[r²SCAN on HSE06 geometries] monoclinic HfO2 [P21/c], Sr on Hf's site next to Ta on Hf's site, charge 0, spin 1/2, about C1 symmetry, nucleus: Sr with 7 O at 2.32 to 2.47 Å, part of the defect, 2.37 Å from the atom with the most spin: Voronoi atomic spin population ρ = 0.017 electrons